Calculated properties

rMS-RPBEl predicts that RbAgSiH₆ (space group P312, No. 149) has a formation energy of 0.16 eV/atom.
PBEsol predicts that NbMoCo6 (space group P-6m2) has a calculated band gap of 0.00 eV.
optB88-vdW predicts that Pb3O4 (space group Pbam) (-0.5% biaxial strain in the (001) plane) has a mean electron effective mass of 0.51 m_e.
PBEsol predicts that Cu₃In₂ (space group P3̄m1, No. 164) has a density of states within about 0.2 eV of the Fermi level of 0.245 states/eV per atom.
PBEsol predicts that BaMn₂Sn₂ (space group I4/mmm, No. 139) has a volume of 24.4 Å³/atom.
r2SCAN gives Fe₂Pt₃Al (space group Cmmm, No. 65) (NM calculation) a density of states within about 0.4 eV of the Fermi level of 1.371 states/eV per atom.
HSE06+D3 predicts that carbon dioxide (space group P4₂/mnm, No. 136) (remark: doubtful: two programs disagree under rVV10) has a lattice constant a of 4.338 Å.
r2SCAN gives TiMoRu₂ (space group P4/mmm, No. 123) (biaxial ε∥ = +0.8%, (100) plane) a volume of 14.7 Å³/atom.